First-principles data

1. B1 chromium monocarbide: HSE06 cell volume per atom 9 Å3/atom